First-principles data

| formula | system | method | remark | result |
|---|---|---|---|---|
| the reaction ScBr3* → ScBr2* + Br* on Al/Sc-terminated Al3Sc(111) precovered with 10.3 Sc per nm² | 1.16 nm² cell | RPBE//rev-vdW-DF2 | an adsorbed state may be short-lived; it may split as it lands | barrier height from the adsorbed reactant to the transition state 0.47 eV |
| elementary step AlCl3* → AlCl2* + Cl* on the Al-terminated (110) surface of Al3Ti at a preadsorbed Al coverage of 17.1 nm⁻² | 1.4 nm² cell | rev-vdW-DF2 | this method missed its lab check on clean surfaces' barriers; the surface itself rearranges | barrier height from the adsorbed reactant to the transition state 0.14 eV |
| the reaction NH* → H* + N* on Pt(111) | - | optB88-vdW//rev-vdW-DF2 | the same calculation in rev-vdW-DF2 missed its lab check | barrier height from the adsorbed reactant to the transition state 1.35 eV |
| reaction Hf(cyclo[CCHCHCHCH])Cp(NH)Cl* → Hf(cyclo[CCHCHCHCH])Cp(NH)* + Cl* on Hf/N-terminated HfN(100) | - | optB88-vdW//rev-vdW-DF2 | the same calculation in rev-vdW-DF2 missed its lab check | barrier height from the adsorbed reactant to the transition state 0.96 eV |
| Si3H8* → SiH3SiH2SiH2* + H* on Ni/Si-terminated NiSi(111) with 1.9 EtCp/nm² preadsorbed | 1.54 nm² cell | optB88-vdW//rev-vdW-DF2 | the same calculation in rev-vdW-DF2 missed its lab check on clean surfaces' barriers; a lower path, on which other bonds change too, may exist | barrier height from the adsorbed reactant to the transition state 0.74 eV; reverse barrier referenced to the products adsorbed separately 2.11 eV; E_TS relative to the gas-phase reactant 0.11 eV |
| elementary step CH3CH2OH* → CH2CH2OH* + H* on F-covered Ru(0001) with 11.8 preadsorbed F atoms per nm² | 1.02 nm² cell | optB88-vdW//rev-vdW-DF2 | the same calculation in rev-vdW-DF2 missed its lab check on clean surfaces' barriers; the barrier may be too high, as the path starts above the reactants' lowest state | barrier height from the adsorbed reactant to the transition state 1.82 eV; reverse barrier referenced to the products adsorbed separately 0.22 eV; ΔΔE_TS (covered − clean, each vs. gas phase) 0.35 eV |
| reaction Ir(MeCp)(chd)* → Ir(MeCp)* + chd* on Ir(211) precovered with 1.6 (MeCp) per nm² | 1.82 nm² cell, chd: 1,3-cyclohexadiene | r2SCAN+rVV10//rev-vdW-DF2 | the same calculation in rev-vdW-DF2 missed its lab check on clean surfaces' barriers; an adsorbate's ring lies on the surface, and has nearly left its metal | barrier height from the adsorbed reactant to the transition state 1.31 eV |
| CH3NH2* → CH2NH2* + H* on the Al-terminated NiAl(100) surface | - | RPBE//rev-vdW-DF2 | - | barrier height from the adsorbed reactant to the transition state 1.41 eV; E_TS relative to the gas-phase reactant 0.47 eV |
| scission of surface-bound Rh(CH2CHCH2)(CO)2 into surface-bound Rh(CH2CHCH2)(CO) and CO on Rh(211) predosed with H to 11.2 atoms/nm² | 1.07 nm² cell | rev-vdW-DF2 | this method missed its lab check on clean surfaces' barriers | barrier height from the adsorbed reactant to the transition state 0.21 eV; E_TS relative to the gas-phase reactant -3.13 eV |
| elementary step IrCl(CO)3* → Ir(CO)3* + Cl* on IrAl(110) (Al/Ir termination, Ir precoverage 15.6 nm⁻²) | 1.02 nm² cell | optB88-vdW//rev-vdW-DF2 | the same calculation in rev-vdW-DF2 missed its lab check on clean surfaces' barriers; it may split as it lands | barrier height from the adsorbed reactant to the transition state 0.11 eV |
| the reaction SiH3CH3* → SiH2CH3* + H* on Si-terminated NiSi2(111) precovered with 9.5 Cl per nm² | 1.15 nm² cell | optB88-vdW//rev-vdW-DF2 | the same calculation in rev-vdW-DF2 missed its lab check on clean surfaces' barriers; the surface itself rearranges; the layer rearranges into a higher form than its reference, and a lower one may exist | barrier height from the adsorbed reactant to the transition state 1.77 eV; reverse barrier referenced to the products adsorbed separately 1.11 eV; E_TS relative to the gas-phase reactant 1.44 eV |
| dissociation of adsorbed Si3H8 into adsorbed SiH3SiHSiH3 and H on PF3-precovered Co/Si-terminated CoSi(100) (4.3 PF3/nm²) | 1.17 nm² cell | RPBE//rev-vdW-DF2 | further bonds break past the saddle | barrier height from the adsorbed reactant to the transition state 1.89 eV; E_TS relative to the gas-phase reactant 1.97 eV |